thiospinel CuIr2S4 [Fd-3m], r2SCAN structure by HSE06 + Boltzmann transport with a constant relaxation time (remark: the same calculation in r2SCAN missed its lab check on Hall coefficients for a constant mean free path; the mean Hall coefficient's sign depends on the scattering that is assumed) -> ordinary weak-field Hall coefficient at 295 K (negative if electron-like) -1.14 ×10⁻¹⁰ m³/C
alpha-hafnium diantimonide, r2SCAN structure, axes c < a < b by r2SCAN + Boltzmann transport with a constant mean free path (remark: this method missed its lab check; the mean Hall coefficient's sign depends on the scattering that is assumed; the bands' parts of the mean Hall coefficient nearly cancel, so unequal scattering could change even its sign; so anisotropic that a polycrystal's value can lie far from the mean) -> ordinary weak-field Hall coefficient at 295 K (negative if electron-like) (field along a) 41.4 ×10⁻¹⁰ m³/C, ordinary weak-field Hall coefficient at 295 K (negative if electron-like) (field along b) 33.8 ×10⁻¹⁰ m³/C, ordinary weak-field Hall coefficient at 295 K (negative if electron-like) (field along c) -6.14 ×10⁻¹⁰ m³/C, ordinary weak-field Hall coefficient at 295 K (negative if electron-like) (averaged over directions) 23.0 ×10⁻¹⁰ m³/C
Ba [Fm-3m] by PBEsol + Boltzmann transport with electron-phonon scattering (remark: the same calculation in r2SCAN missed its lab check on Hall coefficients for a constant mean free path; the lattice has imaginary phonons at 295 K in one or more functionals) -> ordinary weak-field Hall coefficient at 295 K (negative if electron-like) 13.6 ×10⁻¹⁰ m³/C, phonon-limited Hall mobility at 295 K 27 cm²/(V s)
A7 phosphorus [R-3m], r2SCAN structure by HSE06 + Boltzmann transport with a constant relaxation time (remark: the same calculation in r2SCAN missed its lab check on Hall coefficients for a constant mean free path; without dispersion, so weakly bound layers or chains may lie too far apart; the mean Hall coefficient's sign depends on the scattering that is assumed) -> ordinary weak-field Hall coefficient at 295 K (negative if electron-like) (field along a) 34.9 ×10⁻¹⁰ m³/C, ordinary weak-field Hall coefficient at 295 K (negative if electron-like) (field along c) 19.6 ×10⁻¹⁰ m³/C, ordinary weak-field Hall coefficient at 295 K (negative if electron-like) (averaged over directions) 29.8 ×10⁻¹⁰ m³/C
gamma''-Ni3Nb by RPBE + Boltzmann transport with electron-phonon scattering (remark: the same calculation in r2SCAN missed its lab check on Hall coefficients for a constant mean free path) -> ordinary weak-field Hall coefficient at 295 K (negative if electron-like) (field along a) 1.74 ×10⁻¹⁰ m³/C, ordinary weak-field Hall coefficient at 295 K (negative if electron-like) (field along c) 2.30 ×10⁻¹⁰ m³/C, ordinary weak-field Hall coefficient at 295 K (negative if electron-like) (averaged over directions) 1.93 ×10⁻¹⁰ m³/C, phonon-limited Hall mobility at 295 K (from the means over directions) 16 cm²/(V s)
orthorhombic BiSnK2 [Pbcm], r2SCAN structure, axes c < a < b by r2SCAN + Boltzmann transport with a constant relaxation time (remark: this method missed its lab check on Hall coefficients for a constant mean free path; without dispersion, so weakly bound layers or chains may lie too far apart; a component's sign depends on the scattering that is assumed; so anisotropic that a polycrystal's value can lie far from the mean; numerically unsure, as it hardly conducts in one direction) -> ordinary weak-field Hall coefficient at 295 K (negative if electron-like) (field along a) -9.40 ×10⁻¹⁰ m³/C, ordinary weak-field Hall coefficient at 295 K (negative if electron-like) (field along b) 42.5 ×10⁻¹⁰ m³/C, ordinary weak-field Hall coefficient at 295 K (negative if electron-like) (field along c) -265 ×10⁻¹⁰ m³/C, ordinary weak-field Hall coefficient at 295 K (negative if electron-like) (averaged over directions) -77.4 ×10⁻¹⁰ m³/C
LaIrGe3 [I4mm], r2SCAN structure by r2SCAN + Boltzmann transport with a constant relaxation time (remark: this method missed its lab check on Hall coefficients for a constant mean free path) -> ordinary weak-field Hall coefficient at 295 K (negative if electron-like) (field along a) 3.58 ×10⁻¹⁰ m³/C, ordinary weak-field Hall coefficient at 295 K (negative if electron-like) (field along c) 3.55 ×10⁻¹⁰ m³/C, ordinary weak-field Hall coefficient at 295 K (negative if electron-like) (averaged over directions) 3.57 ×10⁻¹⁰ m³/C
tetragonal SnCa2Ge2 [P4/mbm], r2SCAN structure by LAK + Boltzmann transport with a constant relaxation time (remark: the same calculation in r2SCAN missed its lab check on Hall coefficients for a constant mean free path) -> ordinary weak-field Hall coefficient at 295 K (negative if electron-like) (field along a) -0.751 ×10⁻¹⁰ m³/C, ordinary weak-field Hall coefficient at 295 K (negative if electron-like) (field along c) 5.41 ×10⁻¹⁰ m³/C, ordinary weak-field Hall coefficient at 295 K (negative if electron-like) (averaged over directions) 1.30 ×10⁻¹⁰ m³/C
δ′-niobium nitride by RPBE + Boltzmann transport with electron-phonon scattering (remark: the same calculation in r2SCAN missed its lab check on Hall coefficients for a constant mean free path) -> ordinary weak-field Hall coefficient at 295 K (negative if electron-like) (field along a) 1.22 ×10⁻¹⁰ m³/C, ordinary weak-field Hall coefficient at 295 K (negative if electron-like) (field along c) -1.84 ×10⁻¹⁰ m³/C, ordinary weak-field Hall coefficient at 295 K (negative if electron-like) (averaged over directions) 0.201 ×10⁻¹⁰ m³/C, phonon-limited Hall mobility at 295 K (from the means over directions) 1.1 cm²/(V s)
Li2PdSb [F-43m] by RPBE + Boltzmann transport with electron-phonon scattering (remark: the same calculation in r2SCAN missed its lab check on Hall coefficients for a constant mean free path) -> ordinary weak-field Hall coefficient at 295 K (negative if electron-like) 2.44 ×10⁻¹⁰ m³/C, phonon-limited Hall mobility at 295 K 14 cm²/(V s)
LiRhGa2 [Fm-3m], r2SCAN structure by HSE06 + Boltzmann transport with a constant relaxation time (remark: the same calculation in r2SCAN missed its lab check on Hall coefficients for a constant mean free path) -> ordinary weak-field Hall coefficient at 295 K (negative if electron-like) 0.928 ×10⁻¹⁰ m³/C
tetragonal In3Co [P4_2/mnm], r2SCAN structure by r2SCAN + spin-orbit coupling + Boltzmann transport with a constant relaxation time (remark: the same calculation in r2SCAN missed its lab check on Hall coefficients for a constant mean free path; the mean Hall coefficient's sign depends on the scattering that is assumed) -> ordinary weak-field Hall coefficient at 295 K (negative if electron-like) (field along a) -0.973 ×10⁻¹⁰ m³/C, ordinary weak-field Hall coefficient at 295 K (negative if electron-like) (field along c) -13.5 ×10⁻¹⁰ m³/C, ordinary weak-field Hall coefficient at 295 K (negative if electron-like) (averaged over directions) -5.15 ×10⁻¹⁰ m³/C